DFT results

- Fe2Co2Ni (space group R3m, no. 160): DFT (PBEsol) bulk modulus 198 GPa
- LaYPS(11-20) surface (space group R3m, no. 160), 4.0 Å film: r2SCAN+D3(BJ)+SOC vacuum work function 2.41 eV